Calculations on a C dangling bond back-bonded to three Si atoms near the interface of SiO2 on the polar (0001) and (000-1) faces of 4H-SiC (0.8 Å into the 4H-SiC from interface 2, the C face, (000-1), of 4H-SiC against SiO2, total charge 0, reaction: C-H + HCl → C-Cl + H2) with r2SCAN + harmonic transition-state theory (remark: one path at one site in one model; an end point may not be fully relaxed; the products have a lower arrangement; only H's modes are counted; no tunnelling; not checked against measurements) yield a reverse H/D kinetic isotope effect at 125 °C of 4.9 and a reverse H/D kinetic isotope effect at 400 °C of 2.8.